| formula | case | theory | remark | In 1s binding energy shift without final-state effects, relative to the In average in the defect-free film [eV] | In 1s binding energy shift without final-state effects, relative to the same atom in the absence of the defect [eV] |
|---|---|---|---|---|---|
| In-Ga-O in the amorphous phase (In:Ga at. ratio 1:2) | In atom (with a share of the trapped electrons; neighbours O at 2.17, 2.19, 2.20 and 2.25 Å; nearest metal In at 2.94 Å; 1.91 Å from the defect) at an O vacancy holding one H (charge -1; as H on metal; the missing O was bonded to 2 In and 1 Ga; nearest metals In at 1.9 Å, In at 1.9 Å, Ga at 1.9 Å, In at 3.3 Å and Ga at 3.5 Å) | DFT-r2SCAN | not checked against measurements; a learned potential made the glass; metals trap two of the electrons, and in HSE06 such forms are almost never as stable as charge +1; without the cell's charged background, about 0.2 eV higher per unit of positive charge; with the core hole its sign may differ | 0.32 | 0.33 |